First-principles data

According to r2SCAN with HSE06 band edges, Ca<sub>Hf</sub> in Ca<sub>2</sub>Hf<sub>7</sub>O<sub>16</sub> [R-3] (Wyckoff site 18f, x = 0.0, y = 0.37, z = 0.89) (remark: further charges may be stable) has an unpaired electron count at charge -1 of 1 and an unpaired electron count at charge -2 of 0.00. According to HSE06, Ag on Cd's site next to Na on Cd's site in zinc-blende CdTe [F-43m] has a net magnetic moment of the defect with charge 0 of 0 μB and a net magnetic moment of the defect with charge -2 of 0 μB. According to r2SCAN, a neutral F vacancy in Ba2PdF6 [Cmce] (site 16g at 0.08 0.16 0.84, F-rich) has a formation energy without structural relaxation of 4.63 eV and a ΔM<sub>net</sub> of 1 μB. At the r2SCAN+rVV10 with HSE06 band edges level, Ni<sub>In</sub> in KInBr<sub>4</sub> [Pnna] (remark: further charges may be stable) shows an emission bandwidth at room temperature for hole capture by a center of charge -1 of 0.49 eV. According to r2SCAN, a (10-10)-oriented Ti<sub>3</sub>GaC<sub>2</sub> surface [P6<sub>3</sub>/mmc] (TiGa termination above TiC) has a work function Φ of 3.98 eV. According to r2SCAN with HSE06 band edges, Mn<sub>Sn</sub> in ilmenite-type MgSnO<sub>3</sub> [R-3] (at the allowed chemical potentials that minimize its formation energy) has a defect formation energy at mid-gap of 0.42 eV. According to r2SCAN with HSE06 band edges, In<sub>Sn</sub> in In<sub>4</sub>Sn<sub>3</sub>O<sub>12</sub> [P1] (position 1a, x/a = 0.26, y/b = 0.08, z/c = 0.54) has a zero-phonon line (ZPL) for electron capture at q = 0 of 1.81 eV, a Franck–Condon shift for electron capture at charge 0 of 1.05 eV, a mean phonon energy of the q → q − 1 electron-capture transition with q = 0 of 47 meV, a lower limit on the Huang–Rhys factor for electron capture by a center of charge 0 of 22.3, a classical electron capture barrier for charge state 0 of 0.14 eV and a PL band maximum ħω_max for radiative capture of a CBM electron in charge state 0 of 0.76 eV. At the r2SCAN+U level, a disordered solid solution of Ta<sub>2</sub>V<sub>0.25</sub>Co<sub>0.75</sub>O<sub>6</sub> [P4<sub>2</sub>/mnm] shows a ΔE<sub>mix</sub> of 0.1 meV atom⁻¹, a solid-solution interaction parameter W of 0.003 eV per shared site, a net spin magnetization of 0.00 Bohr magnetons per atom, a crystal density of 8.25 g/cm³ and a relative volume deviation from Vegard's law of 0.0 %.